gaseous NClBr⁺, cation of: bromochloronitrogen | ωB97M-V//ωB97X-D3(BJ) | ground-state spin multiplicity 1
gaseous CoF2⁺, cation of: cobalt difluoride | ωB97M-V//ωB97X-D3(BJ) | ground-state spin multiplicity 5
gaseous NbCl, name: niobium monochloride | ωB97M-V//ωB97X-D3(BJ) | ground-state spin multiplicity 5
gaseous FeH2(CO)2⁺, rearranged, cation of: dicarbonyldihydridoiron | ωB97M-V//ωB97X-D3(BJ) | ground-state spin multiplicity 4